First-principles data

Q: What does PBEsol on r2SCAN geometries give for aluminum in place of an tungsten atom in amorphous W64B20N16 (arithmetic mean over sites) (remark: not checked against measurements; a learned potential made the glass; other atoms move most in some hops; only 2 sites gave a value; sites were chosen for an easy hop of the host's atom)?
A: The activation energy of the vacancy hop relative to W's own (barrier difference less binding) is -0.74 eV.